| compound | symmetry | theory | net magnetization [μ_B/atom] |
|---|---|---|---|
| Ga3GeSbAs2 | Pmn21 | r2SCAN+rVV10 | 0.00 |
| silicon carbide | P42/mnm | r2SCAN | 0.00 |
| bismuth dioxide | P6/mmm | r2SCAN | 0.00 |
| Na6MnO4 | P63mc | r2SCAN | 0.00 |
| thallium hexafluorosilicate | P63mc | r2SCAN+rVV10 | 0.00 |
| Y3HfInAlSi4 | Pm | r2SCAN | 0.00 |
| LiHfZrIr2CuSn2 | R3m | r2SCAN+rVV10 | 0.00 |
| SiAs2O7 | P63/m | HSE06 | 0.00 |
| Li2BaSnS4 | I-42m | r2SCAN+rVV10 | 0.00 |
| TlAlO2 | Ima2 | r2SCAN+rVV10 | 0.00 |
| ScAlCTe | P41 | r2SCAN | 0.00 |
| ScAsTe3 | C2/m | r2SCAN+rVV10 | 0.00 |
| Hf(TeO3)2 | R-3 | r2SCAN+rVV10 | 0.00 |
| ZrNb3In2C2 | P3m1 | r2SCAN | 0.00 |
| Y2InTe4 | R-3m | vdW-DF3-opt2 | 0.00 |
| MgZr2N3 | C2/c | PBEsol | 0.00 |
| BaNi4O8 | R-3m | r2SCAN+U | 0.00 |
| zirconium nitride | R-3m | r2SCAN | 0.00 |
| Ba2BiO2(AsO4) | Cmc21 | HSE06 | 0.00 |
| In2GaN3 | Cmc21 | r2SCAN+rVV10 | 0.00 |
| BiSbSe4 | C2/m | r2SCAN+rVV10 | 0.00 |
| Be2Ga2SnO7 | Cmc21 | r2SCAN | 0.00 |
| Cs4GeTe4 | P-43n | r2SCAN+rVV10 | 0.00 |
| HgBe5I12 | P1 | r2SCAN | 0.00 |